First-principles data

O vacancy in a stack of monoclinic HfO2(001) sandwiched between Ti3AlC(001) electrodes, in the m-HfO2 dielectric, 4.1 Å from the terminating plane of the electrode at interface 1, first shell of 4 Hf, density per area 7.5×10¹³ cm⁻² by DFT-r2SCAN (remark: one site in one model) → defect-to-electrode electron transfer (Bader charge analysis) -0.08, nearest Hf-Hf distance spanning the vacancy 3.37 angstrom
Al_Hf substitution in the TiN(001)/amorphous HfO2/TiN(001) sandwich, interface 1, a-HfO2 side, 3.2 Å from the electrode's outermost atomic plane, N_1O_5-coordinated site, 8.6×10¹³/cm² by DFT-HSE06 (remark: one site in one model; the defect moves or rebonds away from this site) → defect-to-electrode electron transfer (Bader charge analysis) -0.49, Bader charge of the Al atom 2.57 e